Compound; Symmetry; Case; Method; Remark; Result
near-interface V_Ga, fully strained (pseudomorphic) Al₀.₅Ga₀.₅N on GaN(0001); -; 1.0 Å into the GaN from interface 1, the Ga face, (0001), of GaN against Al0.5Ga0.5N, at a site bonded to 4 N; DFT-HSE06; "one site in one model; this method missed its lab check"; "vertical trap level above EV of GaN, charge state -2 → -3 2.92 eV; relaxation energy after the vertical transition from charge -2 to -3 0.70 eV; vertical trap level above EV of GaN, charge state -3 → -2 1.68 eV; relaxation energy after the vertical transition from charge -3 to -2 0.54 eV; ΔQ = (Σ mi ΔR_i²)^½ between charge states -2 and -3 1.8 amu^½ Å"
θ-phase TaN(0001) with one monolayer of NH occupying the lattice sites of the next N layer; -; reaction N-H* + Ta(NtBu)(NEtMe)3 → N-Ta(NtBu)(NEtMe)2* + HNEtMe (first ligand exchange), 0.89 nm² cell; r2SCAN+rVV10; its electronic state is in doubt; "change in the pre-reaction adsorption energy on including ZPE 0.01 eV; ZPE correction to the reaction energy, separated reactants → separated products 0.03 eV"
amorphous In-Ga-O with In:Ga = 1:5; -; "O atom (bonded to 3 Ga; 3.78 Å from the defect) at interstitial H (charge -1; as a hydroxyl; nearest metals Ga at 2.4 Å, Ga at 2.5 Å, Ga at 2.5 Å, Ga at 2.7 Å and Ga at 2.8 Å)"; HSE06 on r2SCAN geometries; "such values missed their lab check; a learned potential made the glass; metals trap two of the electrons, and in HSE06 such forms are almost never as stable as charge +1"; ¹⁷O quadrupole coupling C_Q (eQV_zz/h) 6.27 MHz
amorphous In-Zn-O with In:Zn = 1:5; -; "O atom (neighbours Zn at 1.92 Å (which has 4 O), Zn at 1.95 Å (3 O), Zn at 2.04 Å (4 O), Zn at 2.08 Å (4 O); 3.32 Å from the defect) at an O vacancy (charge 0; the missing O was bonded to 1 In and 3 Zn; nearest metals Zn at 1.7 Å, In at 1.8 Å, Zn at 2.1 Å, Zn at 2.2 Å and Zn at 3.2 Å), 1 eV broadening, energy scale calibrated to ZnO's measured peak"; r2SCAN with a full core hole; "such values missed their lab check; a learned potential made the glass; includes a lasting rearrangement of the glass"; "O K-edge onset energy (σ = 0.25 Mb) 531.69 eV; intensity-weighted mean energy of the O K-edge absorption (528–548 eV) 538.54 eV; energy of the 1st of 2 peaks in the oxygen K-edge X-ray absorption spectrum 536.1 eV; energy position of oxygen K-edge XANES peak 2 of 2 542.9 eV"
the reaction HI* → H* + I* on Ir(111) precovered with 2.5 Me-amd per nm²; -; 1.61 nm² cell, Me-amd: N,N'-dimethylacetamidinate; harmonic transition-state theory on optB88-vdW//rev-vdW-DF2; "the same calculation in rev-vdW-DF2 missed its lab check on clean surfaces' barriers; any barrier to entering the layer is left out; the saddle is mainly another motion than the bond's breaking"; log10 of the reactive sticking probability at 300 °C, assuming no blocking by the layer 0.0
amorphous In-Ga-Zn-O (In:Ga:Zn = 5:1:3); -; "Zn atom (neighbours O at 1.88, 1.97, 1.98 and 1.99 Å; nearest metal Zn at 3.03 Å), defect-free, quenched sample 5"; DFT-r2SCAN; "not checked against measurements; a learned potential made the glass"; initial-state Zn 1s core-level binding energy shift relative to the Zn average in the defect-free film -0.07 eV
AlN; -; As dopant on an Al site (As_{Al}), net spin 0 μB at charge +2 and 1 μB at charge +1; DFT-HSE06; "one charge is never the lowest (negative U); such values missed their lab check"; full width at half maximum of the emission band at 0 K for hole capture at charge +1 0.74 eV
reaction Ru(cymene)(chd)* → Ru(cyclo[CH2CHCHCHCHCH])(cymene)* + H* on Ru(10-15) precovered with 5.9 CO per nm²; -; 1.69 nm² cell, chd: 1,3-cyclohexadiene, cymene: p-cymene; r2SCAN+rVV10//rev-vdW-DF2; "the same calculation in rev-vdW-DF2 missed its lab check on clean surfaces' barriers; the barrier may be too high, as the path starts above the reactants' lowest state; any barrier to entering the layer is left out"; TS energy vs. gas-phase reactant -4.88 eV
GaN(0001) with 0.75 ML F (relative to top-layer Ga) and 1.0 HF nm⁻² adsorbed; -; 1.05 nm² cell; RPBE//r2SCAN+rVV10; the polar slab has an unscreened field; ΔV_vac relative to the unmodified surface, referenced to the bulk-like potential in the slab interior -0.62 eV
GaInO₄Zn; P2/m, #10; Li–F complex (Li_{Zn}–Fᵢ), with its cations ordered, net spin 3 μB at charge +1 and 2 μB at charge 0, in a metastable form at charge 0; DFT-HSE06; the same atoms are lower as another defect; "ΔQ in the one-dimensional configuration coordinate diagram (+1/0) 3.11 amu^½ Å; max. atomic displacement, +1/0 0.19 angstrom"
TiH₃F + AlH₃ → TiH₄ + AlH₂F (gas-phase ligand exchange); -; -; ωB97M-V//ωB97X-D3(BJ); not checked against measurements; "298 K reaction enthalpy 55.2 kJ/mol; ΔG_rxn (100 °C, 1 bar) 55.1 kJ/mol; ΔG_rxn (200 °C, 1 bar) 55.1 kJ/mol; ΔG_rxn (300 °C, 1 bar) 55.0 kJ/mol; ΔG_rxn (400 °C, 1 bar) 54.9 kJ/mol"
Hf; P63/mmc; Sn on Hf's site; DFT-r2SCAN; not checked against measurements; E_sol(Sn) vs. bulk Sn -0.96 eV
(Zn, W) co-doped rutile TiO₂ with 1 Zn and 1 W on Ti sites in 16 formula units; -; lowest arrangement found, stress-free, space group Fmm2, the ideal rutile cell's axes a ≤ b, single domain at 0 K and fixed strain; DFT (LDA); "the same calculation in r2SCAN+rVV10 missed its lab check; functionals disagree over twofold along one direction; undoped rutile TiO2 comes out much too soft"; "mean static dielectric constant ε0 218; εs along a 196; static permittivity εb 196; zero-frequency relative permittivity for E ∥ c 262"
bare Rh(111) surface; -; Ru atom (bonded to 6 C, and to 4 Rh of the surface) of intact adsorbed RuCp2, coverage 1.01 per nm²; PBEsol ΔSCF on r2SCAN+rVV10 geometries; "its lab check passed, but had no case like this; partly dissociated, with a bond stretched by over 18%; its calibration, in a metal, may not carry over; at best metastable, as a reacted form is lower; less sure for a transition metal in a compound"; EB(Ru 3d5/2) (EF = 0, calibrated to one experimental line) 279.75 eV
sapphire (Al₂O₃); -; C–Ca complex (C_{O}–Ca_{Al}), charge -1, spin 1, about C1 symmetry, nucleus: Al with 5 O at 1.85 to 1.98 Å and 1 C at 2.08 Å, 2.08 Å from the atom with the most spin; DFT-HSE06; the isotropic part lacks core polarization; "a_iso(²⁷Al) 36.7 MHz; ²⁷Al anisotropic hyperfine constant b (A∥ = a + 2b) 6.09 MHz"
Ta(110) with 3.3 F/nm² on the terrace; -; etch step *TaF2 + *F → TaF3(g) (the Ta is an adatom, and takes F from the terrace), 1.23 nm² cell; transition-state theory on r2SCAN+rVV10; "not checked against measurements; the products lie above the transition state"; "base-10 logarithm of the rate constant over the barrier, in s⁻¹, at 25 °C -5.2; base-10 logarithm of the rate constant over the barrier, in s⁻¹, at 250 °C 2.5; base-10 logarithm of the rate constant over the barrier, in s⁻¹, at 600 °C 6.6"
amorphous Ga₂O₃; -; "Ga atom (bonded to 3 O and 1 H; to 4 O without the defect; 1.75 Å from the defect) at an O vacancy holding two H (charge 0; as two H on metals; the missing O was bonded to 3 Ga; nearest metals Ga at 1.8 Å, Ga at 1.9 Å, Ga at 2.0 Å, Ga at 2.8 Å and Ga at 3.2 Å)"; DFT-r2SCAN; "such values missed their lab check; a learned potential made the glass"; "⁷¹Ga quadrupole coupling C_Q (eQV_zz/h) 26.0 MHz; asymmetry parameter of the nuclear quadrupole interaction 0.35"
AsGa; -; Cr at an interstitial site (Crᵢ), charge +1, 5 unpaired electrons, no free-carrier scattering; r2SCAN + T-matrix and Boltzmann transport; "this method missed its lab check on dopants that give free carriers; the defect's scattering is probably a little low; leaves out scattering by the defect's spin or reorientation"; "defect concentration for a 10% reduction in lattice thermal conductivity at room temperature 1e+19 per cm³; defect concentration for a 50% reduction in lattice thermal conductivity at room temperature 1.7e+20 per cm³"
aqueous-phase reaction H₃PO₄ + Ti(OH)₃(OTiF₂(OH)) -> TiF₂(OH)(OP(O)(OH)₂) + Ti(OH)₄; -; undissociated molecules at 1 mol/L in pure water, no explicit solvent; DLPNO-CCSD(T)/CBS//B3LYP-D4 plus ωB97M-V/SMD solvation; checked against only a few measurements; ΔG of reaction (25 °C) 19.9 kJ/mol
polar Pca2₁ phase of Hf₀.₅Zr₀.₅O₂ with 12.5 cat.% Y and 6.25 cat.% Mo; -; stress-free, one quasi-random Hf13Zr13Y4Mo2O64 cell, uniform polarization reversal with the polar and spacer layers swapping roles; r2SCAN+rVV10; not checked against measurements; "ferroelectric switching energy barrier 25.8 meV per formula unit; energy difference between the reversed and initial states at fixed dopant positions 6.2 meV per formula unit; half of the polarisation reversal 2P_s along the c-axis 46.6 μC cm⁻²"
HCl adsorbed on an aluminum-terminated Al₃Ta(110) slab precovered with 9.3 carbon atoms per nm²; -; 1.4 nm² cell; RPBE//rev-vdW-DF2; "the same calculation in rev-vdW-DF2 missed its lab check on clean surfaces; the surface itself rearranges; an adsorbed state may be short-lived; the layer has a lower arrangement that the search missed; the search may have missed a lower arrangement of the layer; may include a further rebuilding of the surface"; "chemisorption or physisorption energy (negative if bound) -0.04 eV; change in adsorbate binding energy from the clean surface (positive = weakened, negative = strengthened) 0.01 eV"
amorphous In-Ga-Zn-O (In:Ga:Zn = 2:1:3); -; "O atom (bonded to 1 In and 3 Zn; 3.22 Å from the defect) at interstitial H (charge -1; as H on metal; nearest metals Zn at 1.7 Å, Zn at 1.7 Å, Zn at 2.6 Å, Zn at 2.7 Å and Zn at 3.0 Å)"; DFT-r2SCAN; "not checked against measurements; a learned potential made the glass; usually not the lowest form at this charge; includes a lasting rearrangement of the glass; without the cell's charged background, about 0.2 eV higher per unit of positive charge; with the core hole its sign may differ"; "initial-state O 1s core-level binding energy shift relative to the O average in the defect-free film 0.23 eV; initial-state contribution to the O 1s binding energy shift, referenced to the same atom with no defect present -0.31 eV"
NW; Pm3̄m, #221; argon trapped by the tungsten vacancy, Ar next to 3 W and 7 N, host N displaced off the lattice sites, including the vacancy's formation, Ar taken from Ar gas, removed W referred to the pure element; RPBE on rescaled r2SCAN geometries; not checked against measurements; "solution energy without ZPE correction 7.79 eV; energy of dissolution (r2SCAN ZPVE included) 7.84 eV"
the reaction Co(iPr-amd)2* + H* → Co(iPr-amd)* + HiPr-amd* on Co/Si-terminated CoSi2(110); -; HiPr-amd: N,N'-diisopropylacetamidine, iPr-amd: N,N'-diisopropylacetamidinate; r2SCAN+rVV10//rev-vdW-DF2; "the same calculation in rev-vdW-DF2 missed its lab check; the saddle is only one stage's, and another may be higher; the barrier may be far too high, as the path may not begin at the reactant's lowest pose; DFT didn't follow the whole path"; activation energy relative to the separately adsorbed reactants 0.73 eV
gas-phase reaction of SnCl₄ with (CH₃)₃CNH₂ to form Sn((CH₃)₃CNH)Cl₃ by proton transfer and HCl elimination; -; -; PBE0-D3(BJ)//ωB97X-D3(BJ); "the same calculation in ωB97M-V missed its lab check on activation energies; the saddle lies below the separated products"; ΔH‡ (298 K, singlet path, vs. separated reactants) 26.1 kJ/mol
Al₃Hf; I4/mmm, #139; unsupported (112) film with a thickness of 0.94 nm, made, D022 structure, 4 atomic layers, 300 K, current along [11-1]; DFT-r2SCAN; not checked against measurements; "Sharvin conductance per width GSh/W at a Fermi-level offset of -0.2 eV 4.75 G₀/nm; Sharvin conductance per width GSh/W at a Fermi-level offset of -0.1 eV 6.00 G₀/nm; Sharvin conductance per width GSh/W at a Fermi-level offset of +0.1 eV 4.41 G₀/nm; Sharvin conductance per width GSh/W at a Fermi-level offset of +0.2 eV 4.11 G₀/nm"
tetragonal GeO₂; -; Tc dopant on a Ge site (Tc_{Ge}), net spin 2 μB at charge +1 and 3 μB at charge 0; r2SCAN + one-dimensional multiphonon theory with HSE06 coupling; "other routes probably dominate; such values missed their lab check badly, and real capture can be far faster"; σn(T = 300 K) for direct multiphonon capture of an electron at a defect of charge +1 2.8e-24 cm²
NTi; Fm3̄m, #225; type A step edge (close-packed, square-microfaceted) on the titanium-terminated (111) face, unreconstructed, one layer high, from the vicinal (113) surface with terraces 4.3 Å wide, lowest-energy edge termination in PBEsol at midway chemical potentials, whose least coordinated atom is N with 3 neighbours, with 1.3 more N atoms per period than the crystal and its terraces would have; DFT-PBEsol; "the same calculation in r2SCAN+rVV10 missed its lab check; the unreconstructed terrace may be unstable against steps"; "E_step per period (μ halfway between the pure-element limits) -683 meV; step line energy at the midpoint of the chemical potential range bounded by the pure elements -229.4 meV/Å; step energy per repeat unit under Ti-rich conditions (Δμ_Ti = 0 relative to elemental Ti) 1908 meV; step energy per repeat unit under N-rich conditions (Δμ_N = 0 relative to elemental N) -3274 meV"
N-doped 4H-SiC (P6₃mc, 0.781% of Si sites substituted, 3.8×10²⁰ cm⁻³); -; periodic array of neutral dopants, site beside 4 C (quasi-cubic), at the undoped r2SCAN lattice, site symmetry m, no spin-orbit coupling; DFT-r2SCAN; "not checked against measurements; another form is close in energy, and other methods may prefer it"; "net magnetisation per impurity atom 1 μB; spin magnetic moment at the N site 0.22 μB; magnetic moment μNN on the neighbors of N 0.28 μB"
alpha-quartz O₂Si; P3₂21, #154; C–Zr complex (C_{O}–Zr_{Si}), charge +1, spin 1/2, about C1 symmetry, nucleus: Zr with 5 O at 1.89 to 2.58 Å and 1 C at 2.13 Å, part of the defect, 2.13 Å from the atom with the most spin; DD-PBE0 on HSE06 geometries; "a lower, rearranged state exists; the isotropic part is numerically unsure by about 3 MHz; the isotropic part lacks core polarization"; a_iso(⁹¹Zr) 27.1 MHz
4H-CSi; P6₃mc, #186; Be–Ti complex (Be_{Si}–Ti_{Si}), 4H polytype, charge -2, on the Si site with 4 C at 1.89 to 1.90 Å and the Si site with 4 C at 1.88 to 1.89 Å; DFT-r2SCAN; such values missed their lab check; "Si 2p binding energy shift relative to defect-free bulk in the initial-state approximation (single atom 3.7 Å from the defect centre) -0.75 eV; initial-state EB(defective) − EB(pristine) for Si 2p, averaged over 2 atoms 4.0 Å from the defect center -0.91 eV; initial-state EB(defective) − EB(pristine) for Si 2p, averaged over 2 atoms 4.3 Å from the defect center -0.87 eV"
Sb2Te3; -; recoiling Te atom, tetradymite structure, bonded to 3 Sb, 140-atom cell at 0 K, at r2SCAN+rVV10's lattice, kicked along [0.93 -1 0.07 -0.01], 36° from pointing at a bonded neighbour, on a line that passes 1.8 Å from the Sb atom 2.4 Å ahead, one trajectory after a recoil of 8.29 eV; r2SCAN molecular dynamics; -; "potential energy increase ΔU with respect to the ideal lattice after 8.04 fs 0.16 eV; potential energy increase ΔU with respect to the ideal lattice after 11.25 fs 0.33 eV; potential energy increase ΔU with respect to the ideal lattice after 17.79 fs 0.89 eV; potential energy increase ΔU with respect to the ideal lattice after 24.63 fs 1.77 eV; potential energy increase ΔU with respect to the ideal lattice after 36.03 fs 3.10 eV; potential energy increase ΔU with respect to the ideal lattice after 54.51 fs 3.12 eV"